hexagonal Pd3In(0001) surface (#194), thickness t = 20.4 Å by hybrid DFT (HSE06) => density of states within about 0.2 eV of the Fermi energy 0.302 states/eV per atom
tetragonal Ta3W2 (#139), neutral tantalum vacancy (8-fold site), 25-atom supercell by HISS => density of states within about 0.4 eV of the Fermi energy 0.732 states/eV per atom
Sc3Pt2Ga3 (P-62m) by DFT (PBEsol) => volume 17.8 Å³ per atom
cubic MgTaRu2(110) surface (#225), thickness t = 8.8 Å by r2SCAN+rVV10 => density of states within about 0.2 eV of the Fermi energy 0.722 states/eV per atom